DFT results

Within HSE06, a B_Si-C_Si pair in alpha-quartz SiO₂ (charge 0, spin 1/2, about C1 symmetry, nucleus: Si with 4 O at 1.61 to 1.62 Å, 4.08 Å from the atom with the most spin) (remark: the isotropic part lacks core polarization) is found to have an isotropic ²⁹Si hyperfine coupling a of -3.65 MHz and an axial ²⁹Si hyperfine coupling b (A∥ = a + 2b) of -0.69 MHz.
an interstitial O2 molecule in amorphous Ga-Zn oxide (Ga:Zn = 1:1) (at a site beside a void where it rests at charge 0 as a triplet O2 molecule, with O bonded to no metal, and O bonded to Zn at 2.39 Å) was studied in r2SCAN (remark: a learned potential made the glass; not checked against measurements, and a related check on crystals missed; one site in one model), where its transition level below conduction band (0/-2) equals 0.58 eV, its transition level below conduction band (0/-1) equals 0.91 eV and its transition level below conduction band (-1/-2) equals 0.25 eV.